Computed values

NbTaS [No. 99], (1,1) superlattice
functional: rVV10
bulk modulus B_0: 85 GPa

PbSnW6 [No. 200], (1,1) superlattice
functional: AM05
bulk modulus B_0: 261 GPa

In2AsP [No. 123], (3,3) superlattice
functional: MACE-MPA-0 (machine-learned potential)
bulk modulus B_0: 71 GPa

V3Mo3Sn2 [R32], 1 + 1 superlattice
functional: PET-MAD-S 1.6 (machine-learned potential)
bulk modulus B_0: 177 GPa